DFT-PBEsol predicts that chalcopyrite AgGaSe2 in I-42d (+4.5% biaxial strain in the (001) plane, other dimensions held) has a mean nearest-neighbour distance of 2.547 angstrom, a minimum distance from Ag to its nearest neighbors of 2.702 angstrom and a distance from Ag to its farthest first-shell neighbor of 2.702 angstrom.
DFT-PBEsol predicts that CaF2-type NiSi2 (applied [001]–[110] shear of +3.6%) has a mean nearest-neighbour distance of 2.314 angstrom, a minimum distance from Si to its nearest neighbors of 2.314 angstrom and a distance from Si to its farthest first-shell neighbor of 2.354 angstrom.
PBE+D3(BJ) predicts that trigonal Hf3SnSe8 in P-3m1 (cell parameters taken from Hf3SnS8) has a mean nearest-neighbour distance of 2.638 angstrom and a mean distance d_avg of the 3 nearest atoms from the Se site of 2.638 angstrom.
DFT-PBEsol predicts that GeSi2O6 in C2 (on the lattice of ZrSi2O6) has a mean nearest-neighbour distance of 1.657 angstrom and a mean distance d_avg of the 4 nearest atoms from the Ge site of 1.775 angstrom.
DFT-PBEsol predicts that trigonal NiZnInBi in P3m1 (+1.5% biaxial strain in (0001), no Poisson relaxation) has a mean nearest-neighbour distance of 2.577 angstrom, a minimum distance from Bi to its nearest neighbors of 2.727 angstrom and a distance from Bi to its farthest first-shell neighbor of 3.266 angstrom.
DFT-PBE predicts that a sheet of NiO has a mean nearest-neighbour distance of 1.916 angstrom, a thickness between the outermost atoms of 0.000 angstrom, a cell parameter a of 2.709 angstrom and a mean distance d_avg of the 4 nearest atoms from the Ni site of 1.916 angstrom.
DFT-PBEsol gives rhombohedral TaTiSi2 in R-3m (cell parameters taken from WTiSi2) a mean nearest-neighbour distance of 2.491 angstrom and a mean distance d_avg of the 6 nearest atoms from the Ta site of 2.530 angstrom.
DFT-PBEsol predicts that tetragonal Hf2Zr4Ni3Pt3Ge6 in P-4m2 (applied [100]–[001] shear of +1.5%) has a mean nearest-neighbour distance of 2.565 angstrom, a minimum distance from Pt to its nearest neighbors of 2.601 angstrom and a distance from Pt to its farthest first-shell neighbor of 2.654 angstrom.